{"formula": "NiSb4Te7", "sg": "No. 164", "case": "under an applied pressure of 2 GPa", "xc": "rev-vdW-DF2", "atomic volume [A^3/atom]": 28}
{"formula": "CO2", "sg": "No. 225", "xc": "LDA", "DOS within ~0.4 eV of EF [states/eV per atom]": 0.555, "relative energy vs. the Pbcn polymorph [meV/atom]": 3356}
{"formula": "MgCoCuZn", "sg": "Pmmm", "xc": "SevenNet-l3i5 (machine-learned potential)", "frequency of the lowest Γ-point optical mode (negative values denote imaginary frequencies) [cm-1]": 110.2}
{"formula": "Cs2PoI6", "sg": "No. 225", "case": "+4.5% (110) biaxial strain, out-of-plane dimension fixed", "xc": "HSE12", "calculated energy band gap [eV]": 2.7}
{"formula": "Hf2Ti3Fe", "sg": "No. 166", "xc": "PBEsol+DMFT", "largest persistent d-electron local moment in the paramagnet [μB]": 0.138, "largest unscreened (instantaneous) d-shell local moment [μB]": 1.728, "QP mass enhancement": 1.123}
{"formula": "Ag3CuRu2", "sg": "Amm2", "case": "+0.75% biaxial strain in the (001) plane", "xc": "PBEsol", "DOS within ~0.2 eV of EF [states/eV per atom]": 1.158, "maximum site-projected spin moment [μB]": 0.000, "strain energy [meV/atom]": 1.331, "mean in-plane stress (negative in compression) [GPa]": 2.056}
{"formula": "TaNb2Co2Al7", "sg": "Cm", "case": "+1.5% uniaxial strain along [010]", "xc": "r2SCAN", "unit-cell parameter a [Å]": 13.45, "b-axis lattice constant [Å]": 5.487, "unit-cell edge length c [Å]": 4.880, "volumetric mass density [g/cm³]": 6.222, "average distance from each atom to its closest neighbor [Å]": 2.632, "minimum first-shell coordination distance d_min of Ta [Å]": 2.647}
{"formula": "CoFe", "sg": "No. 67", "case": "strained +2.25% in shear between [010] and [100]", "xc": "MACE-MPA-0 (machine-learned potential)", "strain energy [meV/atom]": 2.468, "shear stress [GPa]": 3.039}
{"formula": "Cd3Hg2S5", "sg": "Imm2", "case": "+0.75% biaxial strain in the (001) plane", "xc": "Stillinger-Weber (force field)", "atomic volume [A^3/atom]": 25}
{"formula": "Ca3Al3Ge2NbO14", "sg": "P321", "xc": "PBEsol", "remark": "without LO-TO splitting", "ω_max(Γ) [cm-1]": 846}
{"formula": "Gd2Au2In", "sg": "No. 127", "xc": "HSE06", "magnetic moment per atom [Bohr magnetons per atom]": 3.0}
{"formula": "In4Al3P5As2", "sg": "No. 160", "case": "under uniaxial strain of +2% in the [11-20] direction", "xc": "PET-MAD-S 1.6 (machine-learned potential)", "atomic volume [A^3/atom]": 24}
{"formula": "RbPrS2", "sg": "No. 166", "xc": "PBEsol", "DOS within ~0.2 eV of EF [states/eV per atom]": 2.090, "⟨vF⟩ [10⁵ m/s]": 0.426, "near-EF spin polarization [%]": 100, "maximum site-projected spin moment [μB]": 1.906}
{"formula": "COTe", "sg": "R3m", "case": "at 0.5 GPa", "xc": "optB88-vdW", "frequency of the lowest Γ-point optical mode (negative values denote imaginary frequencies) [cm-1]": 98.58}
{"formula": "rock-salt YSe", "xc": "PBEsol", "DOS within ~0.2 eV of EF [states/eV per atom]": 0.488, "⟨vF⟩ [10⁵ m/s]": 8.544, "Hill shear modulus [GPa]": 36.04, "E_Hill [GPa]": 95.07, "elastic stiffness c11 [GPa]": 222.6, "elastic stiffness c12 [GPa]": 20.06}
{"formula": "LaRhGa", "sg": "No. 189", "xc": "MACE-MPA-0 (machine-learned potential)", "atomic volume [A^3/atom]": 21}